Calculated properties

a free-standing (-111) film of 3 cation layers cut from monoclinic (P21/c) HfO2, with 4 × (O replaced by 2 F) on each face per 44 Å² cell by r²SCAN+rVV10 (remark: not checked against measurements) => specific surface energy (mean of both faces, relative to the crystal and free HF and H2O at 0 K) -1.06 J/m2, energy with respect to the bulk monoclinic (P21/c) phase and isolated HF and H2O molecules at 0 K -480.2 meV per cation, ΔE per O → 2 F exchange vs. the bare slab (HF in, H2O out, negative if favorable) -1.741 eV, absolute difference in E_vac between the top and bottom surfaces 0.00 eV, shift in bulk-based ionization potential from the bare-slab value (averaged over both surfaces) 2.59 eV
alpha-aluminum(III) oxide (R-3c), Te at the O position, charge 0, atom: Al with 5 O at 1.76 to 2.25 Å and 1 Te at 2.36 Å, 2.4 Å from the defect by r²SCAN ΔSCF (remark: such values missed their lab check, which had only other elements) => Al 2p binding energy shift with respect to the pristine bulk -0.61 eV, Al 2p initial-state CLS vs. defect-free bulk -0.23 eV, final-state contribution to the Al 2p core-level shift relative to the perfect crystal -0.38 eV
clean Ru(0001), reaction PC4H11O3* + PC4H10O3* → P2C8H19O5* + H2O* at a full inhibitor layer of butylphosphonic acid (bound by BuPO3H2 → PC4H10O3* + ½ H2; 5.7 per nm²), 1.57 nm² supercell by optB88-vdW//r²SCAN+rVV10 (remark: r2SCAN+rVV10 missed its lab check on layers' densities and losses; other bonds change too; the products may lie far above their lowest places) => energy of reaction to the adsorbed products 1.04 eV
amorphous TiO2 with 4.1 OH per nm², reaction Ru(tmm)(CO)3 → Ru(tmm)(CO)2* + CO (Ru(tmm)(CO)3 = tricarbonyl(trimethylenemethane)ruthenium) at a full inhibitor layer of pyridine (bound by pyridine + H* → C5H6N*; 1.4 per nm²), less one molecule per cell,, 1.46 nm² cell by rev-vdW-DF2//r²SCAN+rVV10 (remark: not checked against measurements; one patch of a glass that a learned potential made) => final-state energy with products adsorbed, relative to reactants at infinite separation 0.47 eV, overall reaction energy, separated reactants to separated products 0.75 eV
hydroxylated monoclinic ZrO2(-111) surface (4.5 bridging OH/nm²), Cl atom (in Cl3Hf; bonded to Hf) of the adsorbed product of the step O-H* + HfCl4 → O-HfCl3* + HCl, surface concentration Γ = 0.75 nm⁻² by r²SCAN ΔSCF on r²SCAN+rVV10 geometries (remark: not checked against measurements; the product may have lower forms) => Cl 2p3/2 BE shift (reference: Cl attached to Hf in HfCl4 vapor) -2.95 eV, initial-state part of BE(Cl 2p3/2) − BE(2p3/2 of Hf-bonded Cl in HfCl4 gas) -1.91 eV, core-hole screening part of the Cl 2p3/2 CLS relative to Cl bonded to Hf in an isolated HfCl4 molecule -1.04 eV
non-crystalline In–Ga–Zn oxide with [In]:[Ga]:[Zn] = 1:1:2, Zn atom (bonded to 4 O; 3.93 Å from the defect) at an O vacancy (charge 0; the missing O was bonded to 1 In, 1 Ga and 2 Zn; nearest metals Ga at 1.7 Å, Zn at 1.7 Å, In at 1.8 Å, Zn at 2.3 Å and In at 3.4 Å) by DFT (r2SCAN) (remark: such values missed their lab check; a learned potential made the glass) => ⁶⁷Zn C_Q -14.9 MHz, asymmetry parameter of the nuclear quadrupole interaction 0.73
titanium disilicide (TiSi2) (Fddd), N in an interstitial position, axes labelled so that c > b > a by RPBE (remark: not checked against measurements) => defect formation energy relative to the lowest-energy N site at the Ti-rich limit where a native defect becomes spontaneous 0.00 eV, defect formation energy relative to the lowest-energy N site at the Si-rich limit where a native defect becomes spontaneous 0.14 eV, relative formation energy of N (most stable site = 0) at chemical potentials midway between the two limits 0.00 eV
amorphous carbon-doped silicon oxide (SiCOH) with a methyl/Si molar ratio of one third (represented by Si30C10O55H30), reaction Si-CH3 + H2 → Si-H + CH4 of one molecule with one Si-CH3 bond, for one 1.83 Å Si–C bond selected for low product energy, attacked Si coordinated by 3 O and 1 C, leaving C by 3 H and 1 Si, at 110°, 111° and 112° to the breaking bond by transition-state theory on r²SCAN+rVV10 (remark: not checked against measurements; the glass is a bond-switching model; other bonds change too; may be several orders of magnitude too high; no tunnelling or back reaction) => log10 of the reaction rate constant k in s⁻¹ at 25 °C, starting from the molecular precursor state beside the bond -31.0, log10 of the reaction rate per bond in s⁻¹ at 25 °C, in equilibrium with the gas at 1 bar -41.4